1. KAgCO3 [Pcca], neutral C vacancy, 24-atom cell: DFT-HSE06 calculated HOMO-LUMO gap 1.343 eV, total spin magnetic moment of the cell 2 μB